First-principles data

* gas-phase reaction RhCl₂(OH)⁻ → RhCl₂ + OH⁻: ωB97M-V//ωB97X-D3(BJ) (remark: not checked against measurements) dissociation energy D_0 4.10 eV
* fragmentation of gaseous OsO₂⁺ to OsO⁺ and a neutral O atom: ωB97M-V//ωB97X-D3(BJ) (remark: not checked against measurements; spin-contaminated; a ground state's spin is unsure) dissociation energy D_0 5.24 eV
* gas-phase dissociation InMe2(StBu)⁻ → InMe2⁻ + StBu: ωB97M-V//ωB97X-D3(BJ) (remark: not checked against measurements) dissociation energy D_0 2.56 eV
* gas-phase reaction Ta(OH)⁻ → Ta⁻ + OH: ωB97M-V//ωB97X-D3(BJ) (remark: not checked against measurements; an atom's spin-orbit lowering may be too small) dissociation energy D_0 5.34 eV
* dissociation of Si(SiH₃)F₃⁺ into SiF₃ and SiH₃⁺ in the gas phase: ωB97M-V//ωB97X-D3(BJ) (remark: not checked against measurements) dissociation energy D_0 0.97 eV
* gas-phase reaction IrO₂Br⁻ → IrOBr + O⁻: ωB97M-V//ωB97X-D3(BJ) (remark: not checked against measurements; unsure, as CCSD(T) disagrees) dissociation energy D_0 5.98 eV
* fragmentation of gaseous CHF₂I⁺ to CHFI⁺ and a neutral F atom: ωB97M-V//ωB97X-D3(BJ) (remark: not checked against measurements) dissociation energy D_0 3.22 eV
* F⁺ elimination from NbOF₃⁺ in vacuum to yield NbOF₂: ωB97M-V//ωB97X-D3(BJ) (remark: not checked against measurements) dissociation energy D_0 11.48 eV
* the gas-phase dissociation Ga(CH2tBu)Cl2⁺ → GaCl2⁺ + CH2tBu: ωB97M-V//ωB97X-D3(BJ) (remark: not checked against measurements) dissociation energy D_0 1.81 eV
* anion dissociation (HfF₂Cl₂⁻ → HfFCl₂⁻ + F, gas phase): ωB97M-V//ωB97X-D3(BJ) (remark: not checked against measurements) dissociation energy D_0 6.37 eV
* Cl⁺ elimination from AlCl(OH)₂⁺ in vacuum to yield Al(OH)₂: ωB97M-V//ωB97X-D3(BJ) (remark: not checked against measurements) dissociation energy D_0 7.07 eV
* gas-phase dissociation Ru(EtCp)(CO)2⁻ → Ru(EtCp)(CO)⁻ + CO: ωB97M-V//ωB97X-D3(BJ) (remark: not checked against measurements) dissociation energy D_0 2.74 eV
* gas-phase dissociation TiCpF⁺ → TiCp⁺ + F: ωB97M-V//ωB97X-D3(BJ) (remark: not checked against measurements) dissociation energy D_0 5.74 eV
* O⁺ elimination from Ga(O)H⁺ in vacuum to yield GaH: ωB97M-V//ωB97X-D3(BJ) (remark: not checked against measurements) dissociation energy D_0 8.22 eV
* gas-phase dissociation MoCp2Cl2⁻ (in loosely held pieces) → MoCp2Cl⁻ + Cl: ωB97M-V//ωB97X-D3(BJ) (remark: not checked against measurements) dissociation energy D_0 3.52 eV
* the gas-phase dissociation ZnMe(O2CH)⁻ → Zn(O2CH)⁻ (rearranged) + CH3: ωB97M-V//ωB97X-D3(BJ) (remark: not checked against measurements) dissociation energy D_0 1.27 eV